{"formula": "cesium potassium sodium antimonide (CsKNaSb)", "sg": "No. 164", "xc": "PET-OMat-S (machine-learned potential)", "mean atomic volume [Å³/atom]": 43}